First-principles data

With LAK on r2SCAN geometries, we obtain for an O atom (bonded to 1 Ga and 3 Zn; 3.90 Å from the defect) at an O vacancy (charge +2; the missing O was bonded to 1 Ga and 3 Zn; nearest metals Zn at 2.0 Å, Zn at 2.5 Å, Zn at 2.7 Å, Ga at 2.8 Å and Ga at 3.1 Å) in a-In–Ga–Zn–O with cation ratio In:Ga:Zn = 1:3:6 (remark: such values missed their lab check; a learned potential made the glass; includes a lasting rearrangement of the glass) a C_Q (e²qQ/h) of ¹⁷O of -3.54 MHz.
With PBEsol, we obtain for random substitution of silicon by rhodium in cubic rhodium monosilicide [P213, No. 198] (12% of Si sites, equivalent to 6.2 per 100 total lattice sites) a density of states at the Fermi level of 0.50 states/(eV atom).
With RPBE//r2SCAN+rVV10, we obtain for the reaction C2H5O* → C2H4O + H* at a full inhibitor layer of ethanol (bound by EtOH → C2H5O* + ½ H2; 4.2 per nm²) on bare Pt(111) slab (1.67 nm² of surface per supercell) (remark: r2SCAN+rVV10 missed its lab check on layers' densities and losses; other bonds change too) a barrier height of 0.91 eV, an energy change of reaction, with the products still adsorbed of 0.60 eV, a ΔEr (gaseous product desorbed) of 0.53 eV and an energy required to desorb the gaseous product of -0.07 eV.
Calculations on the recoil ejection of SiH from the surface of Si(111), with one H on each top Si atom, then modified (added H: 1.7 per nm²) (single trajectory, recoil energy 9.896 eV, whole SiH group kicked along the outward surface normal, 3 Si–Si bonds to the surface, group's Si atom 1.50 Å below the topmost atom, 1.15 nm² cell, 0 K) with r2SCAN molecular dynamics yield a maximum pull-back force F_max(SiH) of 5.11 eV/Å, a distance risen by the SiH when the restoring force peaks of 1.32 Å, a polar angle of the SiH flight direction upon escape from the surface of 6 deg, a parallel kinetic energy E∥ of SiH on clearing the surface of 0.00 eV, a kinetic energy of SiH in its center-of-mass frame as it clears the surface of 0.17 eV and a kinetic energy Ek of the slab as the SiH comes free of the surface of 1.02 eV.
With rev-vdW-DF2, we obtain for Ru(cymene) adsorbed on Ru(10-15) (cymene: p-cymene) (remark: this method missed its lab check) an E_f [reference phases: Ru(s), CH4(g), H2(g)] of 5.93 eV.
Calculations on AsH3 adsorbed on methylated amorphous SiO2 with 2.8 × 10¹⁴ Si-CH3/cm² and 1.4 × 10¹⁴ OH/cm² (SiOCH model) (1.45 nm² of surface per supercell) with transition-state theory on ωB97M-V//r2SCAN+rVV10 (remark: not checked against measurements; one patch of a glass that a learned potential made; the slab may have a lower form) yield an Arrhenius parameter Ea of molecular desorption at 250 °C of 0.28 eV, a log10 of the rate constant for non-dissociative desorption in s⁻¹ at 150 °C of 11.0, a log10 of the rate constant for non-dissociative desorption in s⁻¹ at 250 °C of 11.7, a log10 of the rate constant for non-dissociative desorption in s⁻¹ at 350 °C of 12.1 and a log10 of the rate constant for non-dissociative desorption in s⁻¹ at 450 °C of 12.4.
Calculations on an O atom (bonded to C, and to Si of the surface; O-C 1.30 Å, O-surface Si 1.81 Å) of intact adsorbed W(CO)6 on bare Pnma-NiSi(010) (shortest cell edge along b) (θ = 0.89 nm⁻²) with r2SCAN on r2SCAN+rVV10 geometries (remark: the thin slab distorts; the surface is metastable, as it has a lower form; a bond of the surface opens) yield a Bader effective charge of oxygen in the ground state of -1.34 e, a final-state Bader charge of O, including the core-hole charge of -0.85 e and a number of electrons gained by the adsorbate on core-hole formation from Bader analysis, which overestimates the charge transfer of 0.75.
With ωB97M-V/SMD//B3LYP-D4, we obtain for the fifth transition state in the aqueous cleavage of the Si-O bond of Si(OH)3-OSn(OH)3 (a cluster model of a silicate of Sn) by H3PO4 (3 further explicit waters, etchant at 1 mol/L, associative path; at this point: Si-O breaks) a Wiberg bond index of the Si–O bond to the leaving group of 0.23, an IAO charge on the central Si atom of 1.90 e and an IAO charge on the leaving O of -0.86 e.
Calculations on one Kr atom in non-crystalline HfO2 (at rest in the lowest-energy site of one cell, centered 0.35 Å from the nearest atom of the pristine glass, shortest contact Kr–O 2.79 Å) with r2SCAN+rVV10 (remark: a learned potential made the glass; bonds of the glass change) yield a Bader effective charge of krypton of 0.01 e, a largest shift in position of a host atom of 3.40 Å, a strain energy E_strain of the host glass of 2.08 eV and a residual strain energy after gas removal of 1.64 eV.
Calculations on yttrium-doped Hf0.5Zr0.5O2 in the polar Pca2_1 phase, Y on 6.25% of cation sites with compensating V_O on 1.56% of O sites ((111) film with εxx = εyy = -3% in the film plane, one Hf15Zr15Y2O63 SQS supercell, homogeneous reversal via space group Pbcm, O atoms traversing the cation planes) with r²SCAN (remark: the same calculation in r2SCAN+rVV10 missed its lab check; real films switch at far lower fields) yield an intrinsic switching field from the maximum slope of the energy path, forward of 15.0 MV/cm and an Ec (intrinsic, max. path slope, backward) of 14.6 MV/cm.
Calculations on H3PO4-mediated Si–N bond scission in the SiCN model cluster Si(CH3)3-NHSiH3 in water (extra explicit H2O: 3, etchant: 1 mol/L, pathway: direct, no adduct) with r2SCAN-D4/SMD//B3LYP-D4 (remark: this method missed its lab check; the change with temperature is unreliable; ωB97M-V's Si-N barriers are far below those from measured etch rates) yield a log10 of the reaction rate per bond in 1/s from the Eyring equation at 80 °C with 1 M etchant of 3.9 and a log10 of the reaction rate per bond in 1/s from the Eyring equation at 160 °C with 1 M etchant of 3.7.
Calculations on HfBr4 adsorbed on hydroxylated monoclinic ZrO2(-111), with 4.5 bridging OH per nm² (coverage 0.75 per nm², intact) with r2SCAN+rVV10 (remark: not checked against measurements; a bond of the surface opens) yield an adsorption energy (negative if bound) of -3.41 eV.
With PBEsol ΔSCF on r2SCAN+rVV10 geometries, we obtain for an F atom (bonded to Ti of the surface) of reacted hexafluoroacetylacetone (enol) (split into C5H2F5O2 (on Ti) and F (on Ti)) on clean TiN(100) surface (θ = 0.86 nm⁻²) (remark: not checked against measurements; other products may be lower) a core-level F 1s binding-energy shift (relative to F bonded to C in gaseous Hhfac, 1.34 Å from its heavy neighbour, after adding the adsorbate-free surface's work function) of -7.70 eV.
With HSE06 (partly with r2SCAN force constants) + T-matrix and Boltzmann transport, we obtain for an Al-on-Ge substitution in rutile germanium(IV) oxide (q = -1, n_def = 1 × 10²⁰ cm⁻³, no scattering by free carriers) (remark: the same calculation in r2SCAN missed its lab check on dopants that give free carriers; the defect's scattering is probably a little low) an average phonon-defect scattering rate at 1.5 THz of 0.081 ns⁻¹, an average phonon-defect scattering rate at 2 THz of 0.23 ns⁻¹, an average phonon-defect scattering rate at 3 THz of 1.1 ns⁻¹, an average phonon-defect scattering rate at 4 THz of 4.2 ns⁻¹, an average phonon-defect scattering rate at 6 THz of 40 ns⁻¹ and an average phonon-defect scattering rate at 8 THz of 64 ns⁻¹.
With HSE06 on r2SCAN geometries, we obtain for an O atom (bonded to 2 In and 2 Zn; 3.75 Å from the defect) at an O vacancy (charge +2; the missing O was bonded to 2 In and 2 Zn; nearest metals Zn at 1.9 Å, In at 2.2 Å, In at 2.3 Å, Zn at 2.6 Å and Ga at 3.2 Å) in a-In–Ga–Zn–O with cation ratio In:Ga:Zn = 5:1:6 (remark: such values missed their lab check; a learned potential made the glass) a C_Q (e²qQ/h) of ¹⁷O of 2.42 MHz.
Calculations on antipolar o-ZrO2 (Pbca) with 6.25% Mn cation substitution compensated by 3.12% vacancies on the O sublattice (zero stress, one Zr30Mn2O62 special quasirandom structure (SQS)) with HSE06 on r2SCAN+rVV10 geometries (remark: not checked against measurements) yield a calculated electronic band gap (counting any defect levels) of 3.6 eV.
Calculations on a Ge-on-In substitution in zincblende indium monoantimonide [F-43m, No. 216] (μi = μi(pure element) for every species) with r2SCAN+rVV10 with HSE06 band edges (remark: an unsure finite-size correction; not checked against measurements) yield a formation energy with the Fermi level at midgap of 0.83 eV and a ground-state defect charge for EF − EV = Eg/2 of 1 e.
With rev-vdW-DF2, we obtain for the reaction Si(CH3)(N(C(CH3)(NCH3))(CH3))* → SiN(C(CH3)(NCH3))(CH3)* + CH3* on Ir(111) (remark: not checked against measurements) a reaction energy with each species adsorbed separately of 0.71 eV.
With r²SCAN, we obtain for titanium on a carbon site at a coherent twin boundary (CTB) on (111) in cubic carbon [Fd-3m, No. 227] (net charge 0 e) a QTAIM charge of Ti in the site adjacent to the fault plane of 1.61 e, a distance between titanium and its closest atom, for Ti on the site nearest the fault plane of 1.818 Å, a QTAIM charge of Ti at a site remote from the fault of 1.61 e, a nearest-neighbor distance of Ti far from the fault of 1.833 Å and a V_rel (far from the fault) of 12.2 Å^3.
With transition-state theory on rev-vdW-DF2//r2SCAN+rVV10, we obtain for the reaction O-H* + Hf(OtBu)4 → O-Hf(OtBu)3* + tBuOH (Hf(OtBu)4 = tetrakis(tert-butoxo)hafnium) on amorphous Al2O3 with 7.2 OH per 100 Å² of surface (in-plane cell area 2.22 nm², pressure of the gas 10 Pa) (remark: this method missed its lab check on sticking probabilities; an approximate top, which may be no true saddle; includes a surface proton's move; one patch of a glass that a learned potential made; other bonds change too; the slab has a lower form) a common logarithm of the net per-site reaction rate in s⁻¹ at 150 °C, competition from other reactions ignored of 4.1, a common logarithm of the net per-site reaction rate in s⁻¹ at 250 °C, competition from other reactions ignored of 4.0, a common logarithm of the net per-site reaction rate in s⁻¹ at 350 °C, competition from other reactions ignored of 2.6 and a common logarithm of the net per-site reaction rate in s⁻¹ at 450 °C, competition from other reactions ignored of 1.0.
With ωB97X-D3(BJ), we obtain for gaseous WCl3(OH)⁻ (quartet, anion of: trichloro(hydroxo)tungsten) a highest Hirshfeld-partitioned spin population at a single Cl center of 0.14 and a Hirshfeld spin population of the OH ligand of 0.08.
Calculations on cyclo[CH(SiI)CHCHCHCH]* → cyclo[CH(Si)CHCHCHCH]* + I* on Si-terminated IrSi(011) (b < a < c) with r2SCAN+rVV10//rev-vdW-DF2 (remark: the same calculation in rev-vdW-DF2 missed its lab check) yield an intrinsic activation energy of the surface step, from the adsorbed reactant of 0.95 eV.
Calculations on a Ga atom (bonded to 4 O at 1.78 to 1.88 Å) in low-density a-InGaZnO4 model with ρ = 5.53 g·cm⁻³ (quenched structure 3, no defects) with HSE06 on r2SCAN geometries (remark: such values missed their lab check; a learned potential made the glass; the sign means little, as η is near 1) yield a ⁷¹Ga quadrupole coupling C_Q (eQV_zz/h) of 24.1 MHz.
With CCSD(T)//ωB97X-D3(BJ), we obtain for the gas-phase ion-pair formation e⁻ + SiCl2(OEt) → SiCl(OEt)⁺ + Cl⁻ + e⁻ (remark: not checked against measurements) a thermodynamic threshold energy at 0 K of 8.13 eV.
Calculations on the reaction RuO4 → RuO3* + O* at a full inhibitor layer of 1,2,4-triazole (bound by triazole → C2H2N3* + ½ H2; 5.4 per nm²) on bare Cu(111) slab (1.48 nm² of surface per supercell) with rev-vdW-DF2//r2SCAN+rVV10 (remark: not checked against measurements; the inhibitors move aside, over an unknown barrier) yield a ΔE_rxn (separated reactants → adsorbed products) of -0.61 eV.
Calculations on gaseous Si(iPr)F3 (name: trifluoro(isopropyl)silane) with ωB97M-V//ωB97X-D3(BJ) (remark: not checked against measurements) yield an IP_vert of 11.35 eV and an IE_ad of 10.24 eV.
With ωB97X-D3(BJ), we obtain for gaseous SnF3(NH2)⁻ (doublet, anion of: amidotrifluorotin) a maximum F–Sn–N valence angle of 105 deg.
Calculations on a Cd-on-Si substitution in beta-trisilicon tetranitride [P63/m, No. 176] (net charge -2 e) with r²SCAN yield a ⟨q_Bader⟩ over 4 N atoms at 2.1 Å from the defect centre of -2.16 e, a ⟨q_Bader⟩ over 3 Si atoms at 3.0 Å from the defect centre of 3.09 e, an atoms-in-molecules (AIM) charge of one nitrogen atom 3.0 Å from the defect's center of -2.31 e, a ⟨q_Bader⟩ over 2 Si atoms at 3.1 Å from the defect centre of 3.09 e, a ⟨q_Bader⟩ over 3 Si atoms at 3.2 Å from the defect centre of 3.09 e and an atoms-in-molecules (AIM) charge of one nitrogen atom 3.2 Å from the defect's center of -2.32 e.
Calculations on the etch reaction SnF4(s) + 3 Hacac(g) → SnF(acac)3(g) + 3 HF(g) of SnF4 (bulk) [I4/mmm] with RPBE//r2SCAN+rVV10 (remark: only r2SCAN+rVV10 has a lab check's verdict) yield a ΔE_rxn per atom removed (overall reaction) of 1.15 eV.
Calculations on L21 ScNi2Ga with PBEsol (remark: not checked against measurements; the phonons aren't converged) yield an electron-phonon coupling constant λ of 0.438, a transport e-ph coupling strength λtr of 0.506 and a logarithmically averaged phonon energy ħω_log of 11.8 meV.
Calculations on Cl at the coincidence interface of Cu(111) with N-terminated TiN(111) (substituting on the most open Cu site, one solute atom per 0.66 nm², matched at 4:3 surface cells, rotated by 30°, TiN strained by -2.4% and -2.4%) with r²SCAN (remark: not checked against measurements; an idealized interface, with no sites tried inside the TiN) yield an E_seg relative to a substitutional site in bulk Cu (negative if bound) of 0.29 eV.
With r2SCAN with HSE06 band edges + a hydrogenic model with r2SCAN's band mass, we obtain for interstitial Al in alpha-Ga2O3 [R-3c] (in the growth that favours it most, with chemical potentials relative to the elements of -3.27 eV for Al) (remark: a lower state may be missing; not checked against measurements) an E_f(q = +2, EF = E_VBM) of -2.63 eV, an E_f(q = +1, EF = E_VBM) of 1.93 eV and an E_f(q = 0, EF = E_VBM) of 6.55 eV.